Formula; Symmetry; Method; Shear modulus of elasticity [GPa]; E-modulus [GPa]; Poisson ratio; ρ [g/cm^3]; Bulk modulus [GPa]; Universal anisotropy index A^U
Sc2Cu2P3; C2/m; r²SCAN; 63.5; 160; 0.26; 4.63; 110; 0.43